Computed values

With DD-RSH-CAM, we obtain for monoclinic InRhF6 in C2/m a calculated max. energy gap near E_F of 7.775 eV and a calculated energy of the lowest unoccupied state relative to the highest occupied state of 7.775 eV.